Simulation summary

Q: What does MACE-MPA-0 (machine-learned potential) give for As1 Ca1 P1 Zn2 (P3m1)?
A: The Voigt–Reuss–Hill shear modulus is 31.55 GPa, the polycrystalline Young's modulus (Hill) is 80.49 GPa, the elastic stiffness constant C11 is 117.0 GPa, the elastic stiffness constant C12 is 39.23 GPa, the elastic stiffness constant C13 is 33.25 GPa and the elastic stiffness constant C33 is 96.35 GPa.

Q: What does MACE-MPA-0 (machine-learned potential) give for Sc5GaN6 (P-3m1)?
A: The Voigt–Reuss–Hill shear modulus is 137.0 GPa, the polycrystalline Young's modulus (Hill) is 334.2 GPa, the elastic stiffness constant C11 is 406.1 GPa, the elastic stiffness constant C12 is 109.1 GPa, the elastic stiffness constant C13 is 84.44 GPa and the elastic stiffness constant C33 is 422.4 GPa.

Task: estimate the PET-OMat-S (machine-learned potential) result for Ga2PAs (Pmn21) (on the lattice of In2PAs).
Answer: Voigt–Reuss–Hill shear modulus 29.88 GPa, polycrystalline Young's modulus (Hill) 56.53 GPa, VRH Poisson's ratio -0.054, longitudinal sound velocity vl (polycrystalline) 3.953 km/s, polycrystalline transverse sound velocity 2.866 km/s and elastic Debye temperature θD 303.5 K

Task: estimate the GGA-PBEsol result for ordered Cd0.375Hg0.375Zn0.25Se (Cmm2).
Answer: Voigt–Reuss–Hill shear modulus 17.00 GPa, polycrystalline Young's modulus (Hill) 46.31 GPa, VRH Poisson's ratio 0.362, longitudinal sound velocity vl (polycrystalline) 3.457 km/s, polycrystalline transverse sound velocity 1.606 km/s and elastic Debye temperature θD 180.0 K

Q: What does Stillinger-Weber (force field) give for ordered Hg0.5Zn0.5S0.5Te0.5 (R3m)?
A: The Voigt–Reuss–Hill shear modulus is 23.38 GPa, the polycrystalline Young's modulus (Hill) is 63.05 GPa, the elastic stiffness constant C11 is 106.3 GPa, the elastic stiffness constant C12 is 56.68 GPa, the elastic stiffness constant C13 is 48.86 GPa and the elastic stiffness constant C33 is 102.2 GPa.

Q: What does MACE-MPA-0+D3(BJ) (machine-learned potential) give for ordered HfSn0.5Si0.5O4 (I-4m2)?
A: The Voigt–Reuss–Hill shear modulus is 57.80 GPa, the polycrystalline Young's modulus (Hill) is 158.6 GPa, the elastic stiffness constant C11 is 323.8 GPa, the elastic stiffness constant C12 is 117.0 GPa, the elastic stiffness constant C13 is 141.4 GPa and the elastic stiffness constant C33 is 429.8 GPa.

Task: estimate the SevenNet-0 (machine-learned potential) result for C2 Hf1 Si1 (P6_3mc).
Answer: Voigt–Reuss–Hill shear modulus 68.30 GPa, polycrystalline Young's modulus (Hill) 183.2 GPa, elastic stiffness constant C11 313.2 GPa, elastic stiffness constant C12 146.4 GPa, elastic stiffness constant C13 145.8 GPa and elastic stiffness constant C33 244.5 GPa

Task: estimate the MACE-MPA-0 (machine-learned potential) result for C4 Nb1 Ti1 W2 (Pmm2).
Answer: Voigt–Reuss–Hill shear modulus 139.6 GPa, polycrystalline Young's modulus (Hill) 370.8 GPa, VRH Poisson's ratio 0.328, longitudinal sound velocity vl (polycrystalline) 7.104 km/s, polycrystalline transverse sound velocity 3.595 km/s and elastic Debye temperature θD 544.6 K

Task: estimate the r²SCAN result for C1 Si7 (P-43m).
Answer: Voigt–Reuss–Hill shear modulus 81.70 GPa, polycrystalline Young's modulus (Hill) 197.5 GPa, elastic stiffness constant C11 197.1 GPa, elastic stiffness constant C12 70.91 GPa and elastic stiffness constant C44 97.12 GPa

Task: estimate the PET-MAD-S 1.6 (machine-learned potential) result for N2 Ta1 Zr1 (P-6).
Answer: Voigt–Reuss–Hill shear modulus 145.1 GPa, polycrystalline Young's modulus (Hill) 362.7 GPa, elastic stiffness constant C11 402.4 GPa, elastic stiffness constant C12 173.4 GPa, elastic stiffness constant C13 125.4 GPa and elastic stiffness constant C33 520.9 GPa

Task: estimate the PET-MAD-S 1.6 (machine-learned potential) result for N2 Nb1 Zr1 (P3m1).
Answer: Voigt–Reuss–Hill shear modulus 102.5 GPa, polycrystalline Young's modulus (Hill) 267.9 GPa, elastic stiffness constant C11 356.2 GPa, elastic stiffness constant C12 143.5 GPa, elastic stiffness constant C13 186.2 GPa and elastic stiffness constant C33 327.3 GPa

Task: estimate the PET-OMat-S (machine-learned potential) result for SnSi2C3 (P3m1).
Answer: Voigt–Reuss–Hill shear modulus 130.1 GPa, polycrystalline Young's modulus (Hill) 310.6 GPa, elastic stiffness constant C11 352.2 GPa, elastic stiffness constant C12 72.81 GPa, elastic stiffness constant C13 63.66 GPa and elastic stiffness constant C33 417.3 GPa

Task: estimate the GFN1-xTB (tight binding) result for Si5 Sn1 (P3m1) (constrained to the GeSi5 lattice).
Answer: Voigt–Reuss–Hill shear modulus 32.73 GPa, polycrystalline Young's modulus (Hill) 88.58 GPa, elastic stiffness constant C11 148.6 GPa, elastic stiffness constant C12 78.53 GPa, elastic stiffness constant C13 68.40 GPa and elastic stiffness constant C33 177.7 GPa

Q: What does SevenNet-0 (machine-learned potential) give for AgNiZn (P-62m)?
A: The Voigt–Reuss–Hill shear modulus is 17.74 GPa, the polycrystalline Young's modulus (Hill) is 50.62 GPa, the elastic stiffness constant C11 is 122.5 GPa, the elastic stiffness constant C12 is 106.0 GPa, the elastic stiffness constant C13 is 107.0 GPa and the elastic stiffness constant C33 is 155.7 GPa.

Task: estimate the MACE-MPA-0 (machine-learned potential) result for LiCdGa2 (P2/m).
Answer: Voigt–Reuss–Hill shear modulus 5.54 GPa, polycrystalline Young's modulus (Hill) 15.84 GPa, VRH Poisson's ratio 0.428, longitudinal sound velocity vl (polycrystalline) 2.755 km/s, polycrystalline transverse sound velocity 0.977 km/s and elastic Debye temperature θD 125.0 K

Q: What does PET-OMat-S (machine-learned potential) give for Ca3 Gd2 Mg3 (R-3m)?
A: The Voigt–Reuss–Hill shear modulus is 12.02 GPa, the polycrystalline Young's modulus (Hill) is 31.32 GPa, the elastic stiffness constant C11 is 49.87 GPa, the elastic stiffness constant C12 is 20.82 GPa, the elastic stiffness constant C13 is 10.28 GPa and the elastic stiffness constant C33 is 55.76 GPa.